Calculated properties

KCoCdH6 (P312); r2SCAN; d_NN(Co–H) 1.54 angstrom; d_NN(Cd–H) 2.04 angstrom; d_NN(K–H) 2.55 angstrom